Simulation summary

When the reaction C8H11O2Si* + H2 → C8H12O2Si + H* at a full inhibitor layer of trimethoxy(phenyl)silane (bound by SiPh(OMe)3 → SiC8H11O2* + CH3O*; 1.1 per nm²) on bare (100) face of TiN (supercell area of 1.78 nm²) is calculated with r2SCAN+rVV10 (remark: this method missed its lab check on layers' densities and losses; its electronic state is in doubt; other bonds change too), the reaction barrier from the adsorbed state is 2.17 eV, the ΔE_TS (vs. separated reactants) is 2.00 eV, the reaction energy from the separated reactants to the adsorbed products is 1.45 eV and the E_des of the gaseous product is 1.06 eV. We ran HSE06-D3(BJ)//r2SCAN+rVV10 on the reaction C6H15OSi* + H2O → C6H16OSi + OH* at a full inhibitor layer of butyl(dimethylamino)dimethylsilane (bound by SiMe2(nBu)(NMe2) + H* → SiC6H15* + C2H7N; 2.5 per nm²) on a-HfO2 with a surface OH coverage of 6.7 per nm² (supercell area of 1.19 nm²) (remark: r2SCAN+rVV10 missed its lab check on layers' densities and losses; crowded by its periodic images; one patch of a glass that a learned potential made) and found that its reaction barrier from the adsorbed state is 0.62 eV and its ΔE_TS (vs. separated reactants) is -0.27 eV. We ran optB88-vdW//r2SCAN+rVV10 on the reaction Co(C5H5)* + H2 → CoH(C5H5)* + H* (with that H on an atom that held the fragment) on amorphous Si3N4 with 4.3 NH2 and 4.3 NH per nm², carrying the product of N-H* + CoCp2 → N-Co(C5H5)* + CpH (supercell area of 1.16 nm²) (remark: not checked against measurements; a bond of the adsorbed molecule is much longer than in the gas; includes a rearrangement of the surface; its edge-sharing tetrahedra may be unusually reactive; one patch of a glass that a learned potential made; the precursor's own reaction is doubtful; the reference surface relaxed to a lower form; the slab has a lower form) and found that its reaction barrier from the adsorbed state is 0.81 eV. We ran rev-vdW-DF2//r2SCAN+rVV10 on the reaction HfCl4 → HfCl3* + Cl* (opening one of the surface's Si-O bonds) on SiO2(101) (α-cristobalite, OCH3 coverage 4.9 nm⁻²) (supercell area of 1.63 nm²) (remark: r2SCAN+rVV10 missed its lab check on barriers; a higher saddle may lie on the way) and found that its reaction barrier from the adsorbed state is 1.69 eV and its ΔE_TS (vs. separated reactants) is 0.94 eV. We ran optB88-vdW//r2SCAN+rVV10 on the reaction MoCl5 → MoCl4* + Cl* on bare ruthenium(10-10) (supercell area of 0.92 nm²) (remark: r2SCAN+rVV10 missed its lab check on barriers; its electronic state is in doubt; r2SCAN+rVV10's magnetism here may be an artefact) and found that its reaction barrier from the adsorbed state is 0.21 eV and its ΔE_TS (vs. separated reactants) is -6.58 eV.